Simulation summary

With r2SCAN+rVV10, we obtain for BaPtGa3 (space group Cmcm) a shear modulus μ of 40 GPa and an elastic modulus of 102 GPa.

With r2SCAN+rVV10, we obtain for the lithium silicide Li2Si (space group R-3m, rhombohedral) a shear modulus μ of 27 GPa and an elastic modulus of 65 GPa. In the lab, Li2Si (phase not stated) shows a Young's modulus of 68 GPa (approximate, read from a plot, nanoindentation).

Calculations on ScReSi (space group Pnma) with DFT (r2SCAN) yield a shear modulus μ of 103 GPa and an elastic modulus of 260 GPa.

With DFT (r2SCAN), we obtain for the magnesium boride Mg2B (space group P-3m1, trigonal) a shear modulus μ of 44 GPa and an elastic modulus of 109 GPa.

With r2SCAN+rVV10, we obtain for the zirconium gold antimonide Zr2AuSb3 (space group P-4m2, tetragonal) a shear modulus μ of 24 GPa and an elastic modulus of 66 GPa.

Calculations on the calcium vanadium oxide CaVO2 (space group R-3m, rhombohedral) with r2SCAN+U yield a shear modulus μ of 98 GPa and an elastic modulus of 240 GPa.

With DFT (r2SCAN), we obtain for SrRhGe3 (space group I4mm) a shear modulus μ of 41 GPa and an elastic modulus of 106 GPa.

With DFT (r2SCAN), we obtain for intermetallic Fe3Sn (space group Pm-3m, cubic) a shear modulus μ of 67 GPa and an elastic modulus of 174 GPa.